Simulation summary

monoclinic Mg8Tl (C2/m, no. 12); DFT (r2SCAN); magnetization M: 0.00 μB/atom
ZrAu4 (Pnma), (101) surface; DFT (r2SCAN); E_surf: 1.25 J/m^2